Simulation summary

crystal	system	theory	remark	result
amorphous AlF3 (a-AlF3)	ligand transfer F* + HCl → Cl* + HF, which hands Cl to a top Al atom (originally bonded to 5 F), 1.39 nm² cell	RPBE//r2SCAN+rVV10	r2SCAN+rVV10 missed its lab check on barriers; a higher saddle may lie on the way; one site of one small amorphous model; the barrier may be largely the molecule's release from another site	barrier height measured from the adsorbed state 0.76 eV; transition-state energy vs. reactants at infinite separation 0.53 eV; transition-state energy relative to the adsorbed products 0.08 eV; overall energy barrier, desorption included (largest energy rise from any state to any later state) 0.76 eV
stepped silicon (001)-(2×1) surface, rebonded SB edge structure, all other surface sites capped by H	reaction SiH2I2(g) → SiH2I* + I* (dissociative adsorption) at two neighbouring rebonded atoms at a step's foot (bare Si and bare Si), 4.73 nm² cell	HSE06-D3(BJ)//r2SCAN+rVV10	r2SCAN+rVV10 missed its lab check on barriers	ΔE‡ (from the adsorbed state) 0.06 eV; saddle-point energy relative to the separated reactants -0.85 eV; reverse reaction barrier 2.36 eV
α-cristobalite SiO2(101) surface with 4.9 single silanols/nm²	etch step (*O)3SiF + SF4(g) → (*O)2SiF2 + *OSF3 (SF4 breaking the Si-O back bond), 1.63 nm² cell	HSE06-D3(BJ)//r2SCAN+rVV10 with a ωB97M-V cluster correction	r2SCAN+rVV10 missed its lab check on barriers	barrier height ΔE‡ above the adsorbed pre-reaction complex 1.38 eV; relative TS energy (separated reactants = 0) 0.86 eV; activation energy of the reverse reaction 0.26 eV
TiN(111), with a full layer of O in the places of the next N, and H on one O in three	reaction RuCp2 → C10H9Ru* + H* (by C-H scission; RuCp2 = bis(cyclopentadienyl)ruthenium), 0.93 nm² cell	rev-vdW-DF2//r2SCAN+rVV10	r2SCAN+rVV10 missed its lab check on barriers; a structure isn't fully relaxed	barrier height measured from the adsorbed state 3.40 eV; ETS − E(separated reactants) 2.58 eV
otherwise H-covered Si0.5Ge0.5(001)-2×1, strained to the lattice of Si (−2.0%)	reaction SiH2Cl2(g) → SiH2Cl* + Cl* (dissociative adsorption; SiH2Cl goes to the Ge atom and Cl to the Si atom) at the two atoms of one dimer (bare Si and bare Ge), 2.36 nm² cell	rev-vdW-DF2//r2SCAN+rVV10	r2SCAN+rVV10 missed its lab check on barriers; a barrierless path may exist; one random arrangement of the alloy	ΔE‡ (from the adsorbed state) 0.24 eV; saddle-point energy relative to the separated reactants -0.14 eV; reverse reaction barrier 1.65 eV; overall reaction barrier, maximum energy rise from any state to a subsequent state 0.24 eV
amorphous Si3N4 with surface densities of 4.3 NH2 and 4.3 NH per nm²	reaction N-H* + BuCCH → N-(BuCCH·H)* (BuCCH = 1-hexyne), 1.16 nm² cell	ωB97M-V//r2SCAN+rVV10	r2SCAN+rVV10 missed its lab check on barriers; its edge-sharing tetrahedra may be unusually reactive; one patch of a glass that a learned potential made; the slab has a lower form	barrier height measured from the adsorbed state 1.94 eV; ETS − E(separated reactants) 1.11 eV
clean Si0.75Ge0.25(001)-2×1, strained to the lattice of Si (−1.0%)	reaction P (adatom) + Si (top layer) → P (top layer) + Si (adatom) (an adatom's exchange into the top layer), 2.36 nm² cell	r2SCAN+rVV10	not checked against measurements; one random arrangement of the alloy	reaction barrier 1.22 eV; reverse reaction barrier 1.00 eV; overall reaction barrier, maximum energy rise from any state to a subsequent state 1.22 eV
AlN(0001) with 0.75 ML NH2 + 0.25 ML NH3 on the surface Al atoms	reaction Ru(chd)(CO)3 → Ru(chd)(CO)2* + CO (Ru(chd)(CO)3 = tricarbonyl(1,3-cyclohexadiene)ruthenium), 1.00 nm² cell	r2SCAN+rVV10	this method missed its lab check on barriers; the polar slab has an unscreened field	barrier height measured from the adsorbed state 2.12 eV; ETS − E(separated reactants) 1.49 eV
bare Co(0001) surface	reaction butanal → C4H7O* + H* (by C-H scission), 0.84 nm² cell	optB88-vdW//r2SCAN+rVV10	r2SCAN+rVV10 missed its lab check on barriers	barrier height measured from the adsorbed state 0.20 eV; ETS − E(separated reactants) -0.85 eV
bare W(110) surface	reaction SiMe2(C2H4CF3)(NMe2) → SiMe2(C2H4CF3)* + NMe2* (SiMe2(C2H4CF3)(NMe2) = (dimethylamino)dimethyl(3,3,3-trifluoropropyl)silane), 1.13 nm² cell	RPBE//r2SCAN+rVV10	r2SCAN+rVV10 missed its lab check on barriers; a lower path may exist; crowded by its periodic images	barrier height measured from the adsorbed state 1.12 eV; ETS − E(separated reactants) 1.85 eV
clean (10-10)-oriented GaN surface	reaction NH3(g) → NH2* + H* (dissociative adsorption; NH2 goes to the Ga atom and H to the N atom) at two bonded surface atoms (bare Ga and bare N), 1.32 nm² cell	RPBE//r2SCAN+rVV10	r2SCAN+rVV10 missed its lab check on barriers	ΔE‡ (from the adsorbed state) 0.81 eV; saddle-point energy relative to the separated reactants -0.24 eV
amorphous Si2N2O substrate exposing 1.7 NH2, 3.4 OH and 3.4 NH sites per square nanometer	reaction O-H* + Si3H8 → O-SiH2(SiH3)* + SiH4, 1.18 nm² cell	HSE06-D3(BJ)//r2SCAN+rVV10	r2SCAN+rVV10 missed its lab check on barriers; its edge-sharing tetrahedra may be unusually reactive; one patch of a glass that a learned potential made; the slab has a lower form	barrier height measured from the adsorbed state 1.58 eV; ETS − E(separated reactants) 0.85 eV
clean strained Si(001)-(2×1), ε∥ = −3.0%	reaction C (adatom) + Si (top layer) → C (top layer) + Si (adatom) (an adatom's exchange into the top layer), 2.22 nm² cell	RPBE//r2SCAN+rVV10	not checked against measurements	reaction barrier 0.98 eV; reverse reaction barrier 1.50 eV
OH/H-terminated Ge(100)-(2×1), one of each per dimer, with all OH groups on the same side of the dimer row	reaction O-H* + BCl3 → O-BCl2* + HCl (first ligand exchange), 1.28 nm² cell	ωB97M-V//r2SCAN+rVV10 with a CCSD(T) cluster correction	r2SCAN+rVV10 missed its lab check on barriers	ΔE‡ (from the adsorbed state) 1.04 eV; saddle-point energy relative to the separated reactants -0.45 eV; energy barrier of the reverse surface reaction, from adsorbed products 0.71 eV
amorphous Zn2SiO4	reaction Si-O + HF → Si-F + H-O of one molecule with one Si-O bond, at one 1.65 Å bond picked as typical, with the attacked Si bonded to 4 O, and the leaving O to 1 Si and 2 Zn at angles of 117° and 134° to the bond	r2SCAN on r2SCAN+rVV10 geometries	barely checked against measurements; a learned potential made the glass; other bonds change too; probably about 0.2 eV too low, to judge by coupled cluster on molecules; the search is unsure in glasses with a metal; the highest of 3 saddles; includes the molecule's move from another atom, where it may react more easily	reaction barrier measured from the molecule's most stable state beside the bond 1.01 eV
amorphous Al2O3 with 7.2 OH per nm²	reaction C6H6O3P* + H* → PhPO3H2 at a full inhibitor layer of phenylphosphonic acid (bound by PhPO3H2 + OH* → PC6H6O3* + H2O; 3.6 per nm²), 1.11 nm² cell	optB88-vdW//r2SCAN+rVV10	r2SCAN+rVV10 missed its lab check on layers' densities and losses; one patch of a glass that a learned potential made; the saddle may be that of another motion; the slab has a lower form	activation energy barrier 1.63 eV
amorphous HfO2 surface bearing 6.7 OH groups per nm²	reaction C3H9OSi* + H2O → C3H10OSi + OH* at a full inhibitor layer of hexamethyldisilazane (bound by SiMe3(NHSiMe3) + H* → SiC3H9* + SiC3H11N; 2.5 per nm²), 1.19 nm² cell	ωB97M-V//r2SCAN+rVV10	r2SCAN+rVV10 missed its lab check on layers' densities and losses; one patch of a glass that a learned potential made	barrier height measured from the adsorbed state 1.17 eV; ETS − E(separated reactants) 0.15 eV; adsorbed-product state energy with respect to the isolated reactants -0.10 eV; reaction energy from the separated reactants to the separated products 0.55 eV; desorption energy of the gaseous by-product 0.66 eV
otherwise clean silicon (001) surface with 2×1 periodicity and a single arsenic atom immediately below the reaction site	reaction Cl* + H* → HCl(g) (recombinative desorption) at the two atoms of one dimer (Si-Cl and Si-H), 2.36 nm² cell	HSE06-D3(BJ)//r2SCAN+rVV10	r2SCAN+rVV10 missed its lab check on barriers; a lower path may exist; its electronic state is in doubt; no saddle was found	reaction barrier 2.94 eV
bare WC(0001), ending in W	reaction Ru(EtCp)2 → C14H17Ru* + H* (by C-H scission; Ru(EtCp)2 = bis(ethylcyclopentadienyl)ruthenium) at a full inhibitor layer of aniline (bound by aniline → C6H6N* + ½ H2; 3.4 per nm²), less one molecule per cell,, 0.88 nm² cell	r2SCAN+rVV10	not checked against measurements; crowded by its periodic images	barrier height measured from the adsorbed state 0.69 eV
bare Cu(111)	reaction Ru(EtCp)2 → C14H17Ru* + H* (by C-H scission; Ru(EtCp)2 = bis(ethylcyclopentadienyl)ruthenium), 0.88 nm² cell	optB88-vdW//r2SCAN+rVV10	r2SCAN+rVV10 missed its lab check on barriers; crowded by its periodic images	barrier height measured from the adsorbed state 1.33 eV; ETS − E(separated reactants) 0.17 eV
clean IrO2(110) surface	etch step CHF3(g) → CHF (on 1 O) + 2 F (each on 1 Ir) (CHF3 breaking its C-F bond), 1.20 nm² cell	rev-vdW-DF2//r2SCAN+rVV10	not checked against measurements; a lower path may exist; a structure isn't fully relaxed	barrier height measured from the adsorbed state 1.16 eV; transition-state energy vs. reactants at infinite separation 0.56 eV; overall activation energy, taken as the largest climb from any state to a later one 1.16 eV
carbon-doped oxide (SiCOH) with one CH3 per Si (amorphous Si22C22O33H66 model)	reaction Si-O + H2 → Si-H + H-O of one molecule with one Si-O bond, at the bond with the lowest transition state found	rev-vdW-DF2 on r2SCAN+rVV10 geometries	barely checked against measurements; the glass is a bond-switching model; probably about 0.2 eV too low, to judge by coupled cluster on molecules	reaction barrier measured from the molecule's most stable state beside the bond 2.47 eV
Ru(0001) with 1 ML of H in fcc hollow sites	reaction MoO2Cl2 → MoOCl2* + O*, 1.01 nm² cell	r2SCAN+rVV10	this method missed its lab check on barriers	barrier height measured from the adsorbed state 0.93 eV; ETS − E(separated reactants) 0.45 eV
amorphous SiCN:H dielectric whose H atomic fraction is 39% (represented by Si36N22C28H54)	reaction Si-H + NH3 → Si-NH2 + H2 of one molecule with one Si-H bond, at one 1.49 Å bond picked as typical, with the attacked Si bonded to 2 H and 2 C, and the leaving H to 1 Si	r2SCAN+rVV10	barely checked against measurements; the glass is a bond-switching model; probably about 0.2 eV too low, to judge by coupled cluster on molecules	reaction barrier measured from the molecule's most stable state beside the bond 1.99 eV
hydroxylated m-ZrO2(-111) slab carrying 4.5 bridging OH per nm²	reaction O-H* + hexyne → O-(hexyne·H)* (hexyne = 3-hexyne), 1.33 nm² cell	optB88-vdW//r2SCAN+rVV10	r2SCAN+rVV10 missed its lab check on barriers; a lower path may exist	barrier height measured from the adsorbed state 1.15 eV; ETS − E(separated reactants) 0.27 eV
clean InP(001)-2×4 with mixed dimers	reaction Sb(CH3)3(g) → Sb(CH3)2* + CH3* (dissociative adsorption; Sb(CH3)2 goes to the In atom and CH3 to the P atom) at the two atoms of one dimer (bare In and bare P), 2.77 nm² cell	HSE06-D3(BJ)//r2SCAN+rVV10	r2SCAN+rVV10 missed its lab check on barriers	ΔE‡ (from the adsorbed state) 2.62 eV; saddle-point energy relative to the separated reactants 1.63 eV; reverse reaction barrier 3.00 eV